Calculated properties

crystal	space group	system	method	remark	formation energy [eV atom⁻¹]	experimental value
Hg$_{2}$TlAlCl$_{4}$	Cm	-	RPA@r2SCAN	doubtful: it includes the strain energy of another functional's geometry	-1.19	-
CsCaSbCl$_{6}$	P312	-	LDA	-	-1.83	-
TaPd$_{7}$	Fm$\bar{3}$m	-	PBEsol	-	-0.27	-
manganese silicide	Pm$\bar{3}$m	-	RPA@PBEsol	doubtful: it includes the strain energy of another functional's geometry	-0.23	MnSi (P213): formation enthalpy -60.2 kJ/mol
ReMoS$_{4}$	-	2D form	MACE-MPA-0 (machine-learned potential)	-	-0.65	-
CrInTe$_{4}$	P2/m	-	PBEsol	-	-0.13	-
SrHOCl	C2/m	-	r2SCAN	-	-2.35	-
ordered Cd$_{0.25}$Hg$_{0.75}$S	P$\bar{4}$3m	-	r2SCAN	doubtful	-0.34	-